Calculations on MoO2Cl2 adsorbed on a full inhibitor layer of butanal (bound by butanal → C4H7O* + ½ H2; 5.9 per nm²) on bare Mo(110) (1.54 nm² cell) with r2SCAN+rVV10 (remark: not checked against measurements; it binds more strongly between the inhibitors; the adsorbed precursor is ionized, so this holds only at about one per cell) yield an adsorption energy for molecular (undissociated) adsorption, negative if favorable of -0.73 eV.
Calculations on a Si atom (bonded to 1 H at 1.48 Å, 1 O at 1.65 Å and 2 Si at 2.34 Å; 0.5 Å into the Si from the Si/SiO2 interface at the channel's upper face) in a stack of HfO2/SiO2 doped with La on (001)-oriented Si with HSE06 ΔSCF (remark: atoms' shifts narrowly missed their lab check; one small model of the interface; the frozen core made Si's shifts 12% too large in test molecules) yield a Si 2p core-electron binding energy shift (ΔCEBE), with the average inside the silicon set to zero of 1.11 eV.
With transition-state theory on HSE06-D3(BJ)//r2SCAN+rVV10, we obtain for the reaction O-MoCl4* + Si2H6 → O-MoHCl3* + SiH2(SiH3)Cl (ligand swap with a co-reactant; following O-H* + MoCl5 → O-MoCl4* + HCl; the grafted Mo is bonded to one O of the surface) on α-cristobalite SiO2(101) with 4.9 single Si-OH groups per nm² (A = 1.63 nm² per surface cell) (remark: not checked against measurements) a log10 of the reaction rate per free site in s⁻¹ from the gas at 1 Torr and 100 °C of -3.0, a log10 of the reaction rate per free site in s⁻¹ from the gas at 1 Torr and 200 °C of -2.1, a log10 of the reaction rate per free site in s⁻¹ from the gas at 1 Torr and 300 °C of -1.5, a log10 of the reaction rate per free site in s⁻¹ from the gas at 1 Torr and 400 °C of -1.0, a log10(k/s⁻¹) from the adsorbed state at 100 °C of 2.2 and a log10(k/s⁻¹) from the adsorbed state at 200 °C of 4.1.
With DD-RSH-CAM, we obtain for interstitial N in beta-Ga2O3 [C2/m] (remark: a lower state may be missing; a charge may not be stable; a further charge may be stable; the guest may have taken a host atom's site; this method missed its lab check) a lowest stable charge state q of -3 e.
With PBEsol on r2SCAN+rVV10 geometries, we obtain for paired Al_Hf and V_O at the 180° DW on (010) in o-HfO2 (Pca2_1) (no sign change of the tetragonal X2⁻ mode, polar layers in register, net charge +1, defect at fractional positions (0, 0, 0) and (-0.25, -0.25, 0.25) of the nonpolar parent, O site with CN = 3, wall area 53 Å² per defect, wall migration by the shift-inside path (O stays in its cation tetrahedron)) (remark: not checked against measurements) a domain-wall motion barrier without the defect, for the same wall area of 0.234 eV.
With HSE06-D3//r2SCAN+rVV10, we obtain for N adsorbed on Si(111):H, one H per top Si atom (coverage 0.87 per nm², reacted: NH (with H from the surface, on Si)) (remark: not checked against measurements; other products may be lower) an E_ads for reactive adsorption from the gas phase (negative if exothermic) of -4.16 eV.
With DD-PBE0, we obtain for O interstitial in amorphous Ga-Zn-O (Ga:Zn = 1:5) (at a site where it rests at charge 0 as a peroxide ion, with O bonded to Ga at 1.93 Å, Zn at 2.03 Å, Zn at 2.18 Å, and O bonded to Zn at 2.07 Å, Ga at 2.25 Å) (remark: a learned potential made the glass; not checked against measurements, and a related check on crystals missed; a single hole may be bound too weakly; one site in one model) a (0/−1) CTL below the CBM of 1.56 eV, a (−1/−2) CTL below the CBM of 1.81 eV, a (0/−1) CTL above the VBM of 2.03 eV and a (−1/−2) CTL above the VBM of 1.78 eV.
With HSE06 on r2SCAN geometries, we obtain for an O atom (neighbours Zn at 1.95 Å (which has 3 O), Zn at 2.15 Å (4 O), In at 2.18 Å (6 O), Zn at 2.20 Å (4 O); 2.6 Å from the defect) at an O vacancy holding one H (charge 0; as H on metal; the missing O was bonded to 2 In and 2 Zn; nearest metals Zn at 1.9 Å, Zn at 2.1 Å, In at 2.1 Å, In at 2.3 Å and In at 3.7 Å) in a-In–Ga–Zn–O with cation ratio In:Ga:Zn = 5:1:6 (remark: not checked against measurements; a learned potential made the glass; this form is never the stable one in HSE06) an A_iso(¹⁷O) of -23.7 MHz, a smallest-magnitude principal value of the ¹⁷O hyperfine tensor of -10.9 MHz, a ¹⁷O HFC tensor principal value of intermediate magnitude of -11.0 MHz and an oxygen-17 principal hyperfine parameter A of largest magnitude of -49.2 MHz.
With r2SCAN+rVV10, we obtain for the etch step (*N)2(*NH)Si(OH) + HF(g) + H2O(g) → (*N)2(*NH)SiF + H2O(g) + H2O(g) (HF replacing OH, with H2O as the proton's relay) on β-Si3N4(0001) with 6.0 NH2 and 6.0 NH per nm² (1.50 nm² cell) a ΔE_ZPE, adsorbed reactant to TS of -0.03 eV, a vibrational zero-point correction to the saddle-point energy relative to the infinitely separated reactants of 0.16 eV, a ΔZPE for co-adsorption of both molecules prior to reaction of 0.20 eV and a ΔE_ZPE (separated reactants → separated products) of 0.00 eV.
With RPBE at r2SCAN's lattice, we obtain for the Si_Hf–Ca_Hf center in monoclinic hafnia [P21/c] (charge -2, C1 symmetry, local vibrational mode: the 2nd highest of 2) (remark: its lab check passed, but had no case like this; the structure may be metastable in r2SCAN) a harm. freq. of 851 cm-1.
With ωB97M-V/C-PCM//B3LYP-D4, we obtain for the reaction of the F⁻ anion with SiH3–GeH3 (model compound for SiGe) that cleaves the Si–Ge linkage in water (3 additional explicit water molecules, 1 M etchant, associative mechanism) (remark: this method missed its lab check) a G(reactant complex) − G(separated reactants) at 25 °C of 43.9 kJ/mol, a ΔG‡(TS1) vs. separated reactants (Si–F formation, 25 °C) of 46.4 kJ/mol, a Gibbs free energy of the first intermediate (adduct) relative to the separated reactants at 25 °C of 35.7 kJ/mol, a G(INT2) − G(separated reactants) at 25 °C (bond broken, new group on the center) of 53.4 kJ/mol, a ΔG(INT3) vs. separated reactants (bond broken, new group on the center, 25 °C) of 45.4 kJ/mol and a TS4 Gibbs energy ΔG referenced to the separate reactants at 25 °C (transfer of hydrogen) of 59.9 kJ/mol.
Calculations on an In atom (bonded to 5 O at 2.10 to 2.14 Å) in a-In–Ga–Zn–O with cation ratio In:Ga:Zn = 5:1:3 (defect-free quenched configuration #3) with HSE06 on r2SCAN geometries (remark: such values missed their lab check, which had only other elements; a learned potential made the glass) yield a QCC C_Q for In-115 of 181 MHz.
Calculations on Ge2LaPd2 [I4/mmm] (relaxed using the r2SCAN functional) with HSE yield a ρλ along the a axis at constant λ of 15.8 ×10⁻¹⁶ Ω m², a c-axis ρ₀λ figure of merit in the constant-mean-free-path approximation of 8.55 ×10⁻¹⁶ Ω m² and a constant-mean-free-path ρλ (harmonic mean over the three principal axes) of 12.3 ×10⁻¹⁶ Ω m².
With r2SCAN-D4//ωB97X-D3(BJ), we obtain for the gas-phase DI channel e⁻ + InF2 → 2e⁻ + InF⁺ + F (remark: not checked against measurements) a thermodynamic energy threshold E_thr at 0 K of 12.64 eV.
With PBE0-D3(BJ)//ωB97X-D3(BJ), we obtain for gaseous SiH2Et (name: ethyldihydridosilicon) (remark: this method's mean absolute error is over its lab check's limit) an EA (adiabatic) of 1.10 eV.
Calculations on lutetium-doped wurtzite Al0.75Sc0.25N (12.5% of cation sites) (fully relaxed, single Al30Sc12Lu6N48 SQS, single domain) with HSE (remark: not checked against measurements) yield an elastic stiffness constant C11 of 291 GPa, an elastic stiffness constant C12 of 148 GPa, an elastic stiffness constant C13 of 131 GPa, an elastic stiffness constant C33 of 198 GPa and an elastic stiffness constant C44 of 102 GPa.
With r2SCAN molecular dynamics, we obtain for one impact of a neutral 14.3 eV Xe atom on pristine Pt(111) (impact at 45° to the surface normal on a slab at 0 K, incoming line at perpendicular distances of 1.72 and 1.99 Å from two uppermost Pt atoms, depth positive below the highest host atom and negative above) (remark: one trajectory, not a mean) a projectile depth at 80.5 fs of -1.87 Å, a projectile depth at 90.9 fs of -1.74 Å, a projectile depth at 127.8 fs of -1.84 Å, a projectile depth at 164.5 fs of -2.54 Å, a projectile depth at 218 fs of -3.68 Å and a projectile depth at 253.7 fs of -4.44 Å.
Calculations on a Zn atom (neighbours O at 1.92, 1.95, 1.99 and 2.04 Å; nearest metal Zn at 2.92 Å) in a-In–Ga–Zn–O with cation ratio In:Ga:Zn = 2:1:2 (defect-free quenched configuration #2) with r²SCAN (remark: not checked against measurements; a learned potential made the glass) yield an initial-state zinc 1s core-electron binding energy minus its mean value in the film without defects of -0.09 eV.
With r²SCAN, we obtain for a Zn atom (bonded to 4 O; 3.84 Å from the defect) at interstitial H (charge -1; as a hydroxyl; nearest metals Ga at 2.6 Å, In at 2.9 Å, In at 3.0 Å, Ga at 3.8 Å and Zn at 3.8 Å) in amorphous InGaZnO4 with a low mass density of 4.75 g cm⁻³ (remark: such values missed their lab check; a learned potential made the glass; metals trap two of the electrons, and in HSE06 such forms are almost never as stable as charge +1; the sign means little, as η is near 1) a ⁶⁷Zn quadrupole coupling constant (C_Q) of -19.2 MHz and an asymmetry parameter η of the electric field gradient tensor of 0.98.
Calculations on a Ga atom (neighbours O at 1.82, 1.85, 1.86 and 1.92 Å; nearest metal In at 3.01 Å; 4.53 Å from the defect) at an O vacancy (charge +1; the missing O was bonded to 2 In, 1 Ga and 1 Zn; nearest metals In at 2.0 Å, In at 2.0 Å, Ga at 2.2 Å, Zn at 2.5 Å and Zn at 3.6 Å) in amorphous In-Ga-Zn oxide (In:Ga:Zn = 1:3:2) with LAK on r2SCAN geometries (remark: not checked against measurements; a learned potential made the glass; the isotropic part lacks core polarization; this form is never the stable one in HSE06) yield an isotropic component of the ⁶⁹Ga hyperfine coupling tensor of 147 MHz, a gallium-69 principal hyperfine value of least magnitude of 140 MHz, a gallium-69 principal hyperfine parameter A of intermediate magnitude of 141 MHz and a largest-magnitude ⁶⁹Ga A-tensor principal component of 160 MHz.
With r²SCAN, we obtain for TaAs (tantalum arsenide) [I41md] (remark: not checked against measurements) a bulk ballistic conductance per unit area along [010] at 300 K of 0.0408 ×10¹⁵ S/m².
Calculations on an In atom (neighbours O at 2.09, 2.14, 2.24, 2.25, 2.37 and 2.39 Å; nearest metal Ga at 3.14 Å; 4.68 Å from the defect) at an O vacancy (charge +1; the missing O was bonded to 1 In, 2 Ga and 1 Zn; nearest metals Ga at 1.8 Å, In at 2.3 Å, Zn at 2.7 Å, Ga at 2.8 Å and Zn at 3.2 Å) in a-In–Ga–Zn–O with cation ratio In:Ga:Zn = 1:4:1 with r²SCAN (remark: a learned potential made the glass; this form is never the stable one in HSE06) yield a s-orbital spin population in the atom's PAW sphere of 0.003 electrons, a l = 1 projected spin population in the atom's PAW augmentation sphere of 0.000 electrons and a local d spin magnetization in the PAW sphere of 0.000 electrons.
With r2SCAN on r2SCAN+rVV10 geometries, we obtain for a substrate-free Hf0.5Zr0.5O2 film with a thickness of 5 cation layers, cut parallel to the (111) plane of the polar Pca21 crystal (polar axis along c, alternating Hf/Zr layers, 3 OH⁻ added to the positive face and 3 H⁺ to the negative face per 1×2 cell (91 Å²)) (remark: not checked against measurements; includes the effect of the field from its faces' net charge) a slab energy in excess of the bulk crystal and free H2O at 0 K, divided by the total area of both surfaces of 0.924 J/m², an E_rel w.r.t. monoclinic P21/c bulk and H2O(g) at 0 K of 316.3 meV per cation and an E_ads per charge pair put on the faces of the bare film by taking up H2O (negative if favourable) of -1.851 eV.
With r2SCAN+rVV10, we obtain for the 180° domain wall on (11-20) in R3c LiNb0.636Ta0.364O3 (the Y wall, one random arrangement of 220 sites) a mean Li bond length in the bulk-like region of a domain of 2.135 Å, a mean Nb bond length in the bulk-like region of a domain of 2.000 Å, a mean Ta bond length in the bulk-like region of a domain of 1.994 Å, an average bond length of Li at the domain wall of 2.151 Å, an average bond length of Nb at the domain wall of 1.990 Å and an average bond length of Ta at the domain wall of 1.986 Å.
Calculations on oxygen vacancy with incorporated hydrogen near the interface of amorphous SiO2 on amorphous InGaZnO4, model 2 (at a depth of 1.7 Å in amorphous SiO2 from interface 1) with HSE (remark: one site in one model; includes a wider rearrangement of the stack; the passivant doesn't stay bonded at the defect; binding against interstitial H probably comes from the glass's unlike sites, not an attraction; an unsure charge correction; not checked against measurements) yield a binding energy relative to interstitial H 5.0 Å into amorphous SiO2, bound positive, midgap Fermi level of amorphous InGaZnO4 of 1.54 eV.
With RPBE//rev-vdW-DF2, we obtain for the reaction Ru(dmbd)(CO)3* + O* → Ru(dmbd)(CO)2* + CO2* on Ru(0001) precovered with 7.5 O per nm² (1.59 nm² cell, dmbd: 2,3-dimethylbutadiene) (remark: an adsorbed state may be short-lived; the barrier may be too high, as the path starts above the reactants' lowest state; only an estimate, as no saddle converged) an Ea relative to separately adsorbed reactants of 2.54 eV.
With ωB97M-V//ωB97X-D3(BJ), we obtain for the gas-phase dissociative ionization e⁻ + AlH2(nPr) → AlH(nPr) + H⁺ + 2 e⁻ (remark: not checked against measurements) a thermodynamic energy threshold E_thr at 0 K of 17.10 eV.
With r²SCAN, we obtain for wurtzite AlN with B on 12.5% of the cation sites (stress-free, one quasi-random Al42B6N48 cell) (remark: the same calculation in r2SCAN+rVV10 missed its lab check) an ε∞ perpendicular to c of 4.29 and a high-frequency dielectric constant parallel to the c axis of 4.47.
Calculations on one Ru atom on free-standing graphene with a trivacancy (where it lands) with r2SCAN+rVV10 yield a Bader partial charge of ruthenium of 0.81 e, a site-projected moment of Ru (Hirshfeld scheme) of 0.00 Bohr magnetons, a total magnetic moment of 0 Bohr magnetons and a nearest-neighbour Ru–C distance of 2.01 Å.
With PBE0-D3(BJ)//ωB97X-D3(BJ), we obtain for the gas-phase dissociative electron attachment e⁻ + WO2(NEtMe)2 → WO(NEtMe)2 + O⁻ (remark: not checked against measurements) a thermodynamic energy threshold E_thr at 0 K of 5.78 eV.
With transition-state theory on RPBE with PBEsol's prefactor, we obtain for Zr(0001) with a single Zr adatom (remark: the same calculation in r2SCAN+rVV10 missed its lab check on barriers; the slab's magnetism may be an artefact; only a scale, as the barrier is under 3 kT) a surface-diffusion hop rate per path, lowest-barrier direction, 25 °C of 4.7e+11 s⁻¹, a surface-diffusion hop rate per path, lowest-barrier direction, 100 °C of 5.8e+11 s⁻¹, a surface-diffusion hop rate per path, lowest-barrier direction, 250 °C of 7.5e+11 s⁻¹ and a surface-diffusion hop rate per path, lowest-barrier direction, 400 °C of 8.6e+11 s⁻¹.
With ωB97M-V//ωB97X-D3(BJ), we obtain for the gas-phase dissociation LuMe2⁺ → LuMe + CH3⁺ (remark: not checked against measurements) a dissociation energy D_0 of 5.87 eV.